Computed values

- ordered Hf0.5Ti0.5O2 [No. 4], under uniaxial strain of +3% in the [001] direction, other dimensions fixed: r2SCAN longitudinal stress in uniaxial tension (+) or compression (−) 8.904 GPa
- Ba3HfTi2O9 [No. 38], under uniaxial strain of +2.4% in the [001] direction: r2SCAN longitudinal stress in uniaxial tension (+) or compression (−) 4.460 GPa
- Fe4Co3Ni [No. 65], under uniaxial strain of -0.75% in the [010] direction: SevenNet-0 (machine-learned potential) (remark: doubtful: it relaxed to a cell whose proportions differ from the given one's by over 8%) longitudinal stress in uniaxial tension (+) or compression (−) 0.151 GPa
- ordered Ba0.5Sr0.5Bi3 [No. 123], under uniaxial strain of -1% in the [100] direction: PBE longitudinal stress in uniaxial tension (+) or compression (−) -0.148 GPa
- Ru2Ni2CuAl5 [P2/m], -2.4% uniaxial strain along [001]: PBEsol (remark: doubtful) longitudinal stress in uniaxial tension (+) or compression (−) -4.803 GPa
- LaYAl2O6 [No. 155], under uniaxial strain of +2.4% in the [11-20] direction: PET-MAD-S 1.6+D3(BJ) (machine-learned potential) longitudinal stress in uniaxial tension (+) or compression (−) 7.420 GPa
- ordered W0.75Mo0.25O3 [No. 25], under uniaxial strain of +2.4% in the [010] direction, other dimensions fixed: PBE longitudinal stress in uniaxial tension (+) or compression (−) 7.404 GPa
- SrCo2P2 [I4/mmm], +0.8% uniaxial strain along [001]: PBEsol (remark: doubtful) longitudinal stress in uniaxial tension (+) or compression (−) 0.290 GPa